monoclinic strontium lead oxide (SrPbO2) in #11
functional: DFT-HSE06
calculated band gap: 3.2 eV

orthorhombic Ba3NbAs3O in #62
functional: DFT-r2SCAN
r2SCAN high-frequency relative permittivity: 6.92